Au4VSc [P4/mmm], substitutional zinc on the gold site (Zn_{Au}) (next to 5 Au, 4 Sc and 1 V), 1 out of 16 / r²SCAN+rVV10 (remark: doubtful: it includes the strain energy of another functional's geometry) / substitution energy E_sub 0.52 eV
ordered In0.75Ga0.25As0.75Sb0.25 [R3m], substitutional iron on the gallium site (Fe_{Ga}), 1 out of 4 / r2SCAN meta-GGA / substitution energy E_sub 1.68 eV
Sc2AsSb [P63/mmc], Sn substituting for Sb, 1 in 8 / PET-OMat-S (machine-learned potential) / substitution energy E_sub 1.04 eV
InAg2MgF7 [Imma], substitutional titanium on the indium site (Ti_{In}), 1 out of 4 / DFT (PBEsol) (remark: doubtful) / substitution energy E_sub -3.67 eV
W3S4Te2 [Cm], substitutional vanadium on the tungsten site (next to 5 S and 1 Te), 1 out of 9 / PET-MAD-S 1.6+D3(BJ) (machine-learned potential) / substitution energy E_sub -0.81 eV
NbSr3LiO6 [R-3c], substitutional sodium on the lithium site (Na_{Li}), 1 out of 4 / HSE06 hybrid DFT (remark: doubtful: it includes the strain energy of another functional's geometry) / substitution energy E_sub 0.55 eV
Pd9Zr2Ge [P4/mmm], substitutional scandium on the zirconium site (Sc_{Zr}), 1 out of 4 / r²SCAN+rVV10+SOC / substitution energy E_sub -0.36 eV
güggenite (Cu2MgO3), substitutional antimony on the magnesium site (Sb_{Mg}), 1 out of 8 / HSE06 hybrid DFT (remark: doubtful: the cells may differ in a second way, such as a distortion that only some of them made, so their differences needn't come from the stated change) / substitution energy E_sub 2.76 eV
AgAu2 [I4/mmm], substitutional lithium on the silver site (Li_{Ag}), 1 out of 9 / HSE06 hybrid DFT / substitution energy E_sub -0.97 eV
Hf2CSb [R-3m], substitutional silicon on the antimony site (Si_{Sb}), 1 out of 7 / DFT (PBEsol) / substitution energy E_sub 0.17 eV
Lu4Sr3O9 [R3], substitutional yttrium on the lutetium site (Y_{Lu}) (site 3 of 4), 1 out of 8 / DFT (PBEsol) / substitution energy E_sub -0.11 eV
BiSnLa6 [P4/mmm], substitutional magnesium on the tin site (Mg_{Sn}), 1 out of 4 / DFT (PBEsol) / substitution energy E_sub 2.11 eV